Computed values

r2SCAN predicts that the negative Frank partial dislocation in cubic GaAs in F-43m, #216 (Burgers vector 1/3⟨111⟩, line along ⟨110⟩, fault plane (111), core structure: 5/7 ring, with every atom fourfold, dipole array with cores 17 Å apart) (remark: not checked against measurements; the cell has little or no gap, so it may not be converged) has a shortest Ga–As bond at the As dislocation core of 2.36 Å, a max. Ga-As bond length, As core of 2.63 Å, a shortest As-As bond length at the As core of 2.39 Å and a d_max(As–As) at the As core of 2.71 Å.